Simulation summary

atomic O adsorbed on hydroxylated monoclinic HfO2(-111), with 2.3 terminal OH and 2.3 bridging OH per nm², coverage 0.76 per nm² by r²SCAN+rVV10 → shortest bond from adsorbate O to surface Hf 2.12 Å, shortest bond from adsorbate O to surface O 1.48 Å